Computed values

B3LYP-D4/C-PCM with 12 explicit outer waters predicts that the aqueous species Mn(C6H5O7)(OH)(H2O)4²⁻ (octahedral, sextet, ligand bound by 1 carboxyl O, protonated at alcohol O; ligand, in any protonation state: citrate) has a mean coordination bond length ⟨Mn–O(carboxyl)⟩ of 2.187 angstrom, an average Mn–O(hydroxide) bond length of 2.109 angstrom, an average manganese–water bond length of 2.272 angstrom, a number of solute–outer water hydrogen bonds with the solute as donor of 5 and a nHB accepted from outer-shell waters of 11.